{"compound": "La2Cl5At", "space_group": "Pm", "system": "neutral La vacancy (next to 1 At and 8 Cl), 32-atom cell", "method": "PBEsol", "remark": "doubtful", "cell spin magnetic moment [μB]": 3}
{"compound": "ordered Mg0.5Cd0.5Se", "space_group": "Cm, No. 8", "system": "silver substituting for cadmium (site 2 of 2), site fraction 1/8", "method": "r²SCAN+D3(BJ)", "cell spin magnetic moment [μB]": 1, "maximum local spin moment [μB]": 0.178}
{"compound": "WTi3O8", "space_group": "Pmm2, No. 25", "system": "neutral vacant oxygen site (site 4 of 6), supercell of 24 atoms", "method": "HISS", "cell spin magnetic moment [μB]": 0.000, "maximum local spin moment [μB]": 0.405}
{"compound": "Mg2Cd3S4Se", "space_group": "R3m, No. 160", "system": "manganese substituting for cadmium (site 3 of 3), doped with 8.33% manganese", "method": "SCAN+rVV10", "cell spin magnetic moment [μB]": 4.999, "maximum local spin moment [μB]": 4.403}
{"compound": "Mg4CdZnO6", "space_group": "C2/m, No. 12", "system": "neutral vacant magnesium site (site 1 of 2), supercell of 24 atoms", "method": "PBEsol+SOC", "cell spin magnetic moment [μB]": 1.999, "maximum local spin moment [μB]": 0.327, "maximum absolute local orbital moment [μB]": 0.015}
{"compound": "ScGaO3", "space_group": "R3, No. 146", "system": "neutral gallium interstitial, supercell of 40 atoms", "method": "r²SCAN+rVV10", "cell spin magnetic moment [μB]": 1, "maximum local spin moment [μB]": 0.108}
{"compound": "Ti3Si5C8", "space_group": "P3m1, No. 156", "system": "phosphorus substituting for silicon (site 1 of 5), doped with 20% phosphorus", "method": "rSCAN", "remark": "doubtful", "cell spin magnetic moment [μB]": 0.214, "maximum local spin moment [μB]": 0.103}
{"compound": "Ba6ZrO8", "space_group": "I4/mmm", "system": "K substituting for Ba, 1 in 12", "method": "r²SCAN", "cell spin magnetic moment [μB]": 0.999, "maximum local spin moment [μB]": 0.084}
{"compound": "delafossite AgInO2", "system": "zinc substituting for indium, site fraction 1/7", "method": "SCAN+rVV10", "remark": "doubtful", "cell spin magnetic moment [μB]": 1}
{"compound": "scheelite-type CaMoO4", "space_group": "I41/a", "system": "Lu substituting for Ca, 12.5% Lu", "method": "PBEsol", "remark": "doubtful: the moment doesn't fit the electron count, so bands are partly filled on this k-mesh", "cell spin magnetic moment [μB]": 0.782, "maximum local spin moment [μB]": 0.143}
{"compound": "rock-salt MgSe", "system": "rhenium substituting for magnesium, site fraction 1/16", "method": "mBJ", "cell spin magnetic moment [μB]": 1, "maximum local spin moment [μB]": 0.913}
{"compound": "Sr2CN2ClBr", "space_group": "Cm, No. 8", "system": "gallium substituting for carbon, doped with 12.5% gallium", "method": "r²SCAN+D4", "cell spin magnetic moment [μB]": 1, "maximum local spin moment [μB]": 0.444}
{"compound": "K2Li2RhO4", "space_group": "C2/m, No. 12", "system": "sodium substituting for lithium, doped with 12.5% sodium", "method": "r²SCAN", "cell spin magnetic moment [μB]": 4, "maximum local spin moment [μB]": 0.653}
{"compound": "La2GeMoO8", "space_group": "I-4, No. 82", "system": "neutral vacant lanthanum site (site 2 of 2), supercell of 24 atoms", "method": "r²SCAN+rVV10", "cell spin magnetic moment [μB]": 3, "maximum local spin moment [μB]": 0.614}
{"compound": "GaBP2", "space_group": "P3m1, No. 156", "system": "neutral vacant gallium site (site 2 of 2), supercell of 32 atoms", "method": "PBE0", "remark": "doubtful", "cell spin magnetic moment [μB]": 0.500, "maximum local spin moment [μB]": 0.082}
{"compound": "SrSnS3", "space_group": "R-3, No. 148", "system": "antimony substituting for tin, site fraction 1/6", "method": "r²SCAN", "cell spin magnetic moment [μB]": 1, "maximum local spin moment [μB]": 0.157}
{"compound": "Li2Ti6O13", "space_group": "C2/m", "system": "Ta substituting for Ti (site 2 of 3), 1 in 12", "method": "PBEsol", "cell spin magnetic moment [μB]": 1, "maximum local spin moment [μB]": 0.142}
{"compound": "RhBr3", "system": "tellurium substituting for bromine in a sheet, site fraction 1/24", "method": "r²SCAN+D3(BJ)-ATM", "cell spin magnetic moment [μB]": 1, "maximum local spin moment [μB]": 0.406}
{"compound": "NaAgV2O4F4", "space_group": "P2/c, No. 13", "system": "lead substituting for silver, site fraction 1/4", "method": "r²SCAN", "cell spin magnetic moment [μB]": 1, "maximum local spin moment [μB]": 0.376}
{"compound": "K2Ca2SbBi", "space_group": "P4mm, No. 99", "system": "tellurium substituting for bismuth, site fraction 1/4", "method": "r²SCAN", "remark": "doubtful: the moment doesn't fit the electron count, so bands are partly filled on this k-mesh", "cell spin magnetic moment [μB]": 0.778, "maximum local spin moment [μB]": 0.038}
{"compound": "InAl5Sb6", "space_group": "Pm, No. 6", "system": "neutral vacant antimony site (site 6 of 6), supercell of 48 atoms", "method": "r²SCAN+rVV10", "remark": "doubtful: the moment doesn't fit the electron count, so bands are partly filled on this k-mesh", "cell spin magnetic moment [μB]": 0.501, "maximum local spin moment [μB]": 0.080}
{"compound": "ordered In1.5Al0.5Se3", "space_group": "Cm, No. 8", "system": "mercury substituting for indium (4-fold site), site fraction 1/12", "method": "LDA", "remark": "doubtful", "cell spin magnetic moment [μB]": 0.000, "maximum local spin moment [μB]": 0.000}
{"compound": "TiCu2Al", "space_group": "Fm-3m, No. 225", "system": "vanadium substituting for titanium, doped with 25% vanadium", "method": "HSE06", "remark": "doubtful", "cell spin magnetic moment [μB]": 2.305}
{"compound": "InAl3P2As2", "space_group": "P3m1, No. 156", "system": "sulfur substituting for phosphorus (next to 1 Al and 3 In), site fraction 1/18", "method": "r²SCAN", "remark": "doubtful", "cell spin magnetic moment [μB]": 0.487, "maximum local spin moment [μB]": 0.008}
{"compound": "CuGaCr4S8", "space_group": "F-43m, No. 216", "system": "neutral antisite copper on the sulfur sublattice (next to 3 Cr and 1 Cu), supercell of 28 atoms", "method": "SOGGA11", "remark": "not the ground state; doubtful: the moment doesn't fit the electron count, so bands are partly filled on this k-mesh", "cell spin magnetic moment [μB]": 23.45, "maximum local spin moment [μB]": 2.793}
{"compound": "Mg2STe", "space_group": "R3m", "system": "neutral Mg vacancy (next to 1 S and 3 Te), 64-atom cell", "method": "MS0", "cell spin magnetic moment [μB]": 2, "maximum local spin moment [μB]": 0.300}
{"compound": "B20 CoSi", "space_group": "P213, No. 198", "system": "copper substituting for silicon, site fraction 1/16", "method": "vdW-DF-cx", "remark": "doubtful: the moment doesn't fit the electron count, so bands are partly filled on this k-mesh", "cell spin magnetic moment [μB]": 2.527, "maximum local spin moment [μB]": 0.227}
{"compound": "orthorhombic perovskite ScAlO3", "system": "nickel substituting for aluminum, site fraction 1/8", "method": "r²SCAN+rVV10", "cell spin magnetic moment [μB]": 1, "maximum local spin moment [μB]": 0.853}
{"compound": "La2ZrTiO7", "space_group": "Imma, No. 74", "system": "neutral antisite lanthanum on the zirconium sublattice, supercell of 44 atoms", "method": "OFR2", "cell spin magnetic moment [μB]": 1, "maximum local spin moment [μB]": 0.176}
{"compound": "Ni3V2O8", "space_group": "Cmce, No. 64", "system": "bismuth substituting for nickel (site 1 of 2), site fraction 1/6", "method": "PBEsol", "cell spin magnetic moment [μB]": 9, "maximum local spin moment [μB]": 1.421}
{"compound": "MnHfF6", "space_group": "Fm-3m, No. 225", "system": "neutral hafnium interstitial, supercell of 32 atoms", "method": "PBEsol+SOC", "remark": "doubtful: the moment doesn't fit the electron count, so bands are partly filled on this k-mesh", "cell spin magnetic moment [μB]": 21.84, "maximum local spin moment [μB]": 4.568, "maximum absolute local orbital moment [μB]": 1.084}
{"compound": "Mg2AgInTe4", "space_group": "I-42m, No. 121", "system": "lead substituting for indium, site fraction 1/5", "method": "AM05", "remark": "doubtful: the moment doesn't fit the electron count, so bands are partly filled on this k-mesh", "cell spin magnetic moment [μB]": 0.856, "maximum local spin moment [μB]": 0.082}